Computed values

When FeCo₂Pt (Cm, #8) (-0.75% uniaxial strain along [001]) is calculated with EAM (force field), the total energy per atom referenced to zero strain is 0.479 meV per atom and the tension-positive uniaxial stress is -1.694 GPa.
When InBN₂ (Cm, #8) (+3% uniaxial strain along [010]) is calculated with r2SCAN meta-GGA, the total energy per atom referenced to zero strain is 14.73 meV per atom and the tension-positive uniaxial stress is 13.75 GPa.